[HSE06] cubic Ni1 Pd1 Sn1 Ti1 (space group F-43m, #216): min. optical phonon freq. at Γ (imag. as negative) = 98.33 1/cm
[r2SCAN+D3(BJ)] Hf2TiSe3S3 (space group P1), at 4.5 GPa: min. optical phonon freq. at Γ (imag. as negative) = 63.36 1/cm
[PBEsol] rhombohedral N2 V1 Y1 (space group R-3m, #166): min. optical phonon freq. at Γ (imag. as negative) = 146.7 1/cm
[PBEsol] monoclinic Ge4 Si1 Sn3 (space group Cm, #8): min. optical phonon freq. at Γ (imag. as negative) = 31.41 1/cm